Calculated properties

PdAuTeO6 (C2/c), at 600 K by r2SCAN → median phonon group velocity (heat-carrying modes, minimum-κ direction) 1.4 km s⁻¹, median τ of heat-carrying phonons along the direction of lowest κ 11 ps
RbV5S8 (Cm), at 300 K by r2SCAN → median phonon group velocity (heat-carrying modes, minimum-κ direction) 2.3 km s⁻¹, median τ of heat-carrying phonons along the direction of lowest κ 20 ps
ZrP2Se6 (R3), at 600 K by r²SCAN+rVV10 → median phonon group velocity (heat-carrying modes, minimum-κ direction) 1.3 km s⁻¹, median τ of heat-carrying phonons along the direction of lowest κ 15 ps
CaZnGeO4 (Cmcm), at 300 K by r2SCAN → median speed of heat-carrying phonons along the highest-κ direction 3.2 km s⁻¹, median heat-carrier lifetime in the most thermally conductive direction 8.0 ps